GeSi5C2 (R3m) (+2% biaxial strain in the (0001) plane, other dimensions held) was studied in GFN1-xTB (tight binding) (remark: doubtful: it relaxed to a cell whose proportions differ from the given one's by over 8%), where its energy relative to the unstrained cell equals 8.930 meV/atom and its mean in-plane stress, positive in tension equals 4.423 GPa.